First-principles data

Crystal; Symmetry; Case; Method; Result
magnesium cadmium zinc oxide Mg₆CdZnO₈; P4/mmm, #123; [001] axis strained uniaxially by +2%; PBEsol; average strain perpendicular to the loading direction -0.534 %
titanium hydride TiH₂; Fm3̄m, #225; at the lattice parameters of ZrH₂; PET-MAD-S 1.6 (machine-learned potential); "Hill shear modulus 37.82 GPa; modulus of elasticity (Hill average) 90.35 GPa; elastic stiffness constant C11 106.4 GPa; elastic stiffness constant C12 20.76 GPa; elastic stiffness constant C44 34.82 GPa; Poisson's ratio (Hill) 0.195"